SevenNet-l3i5 (machine-learned potential) gives monoclinic InGa<sub>2</sub>AlSbAs<sub>3</sub> (Cm) an E<sub>form</sub> of -0.29 eV per atom.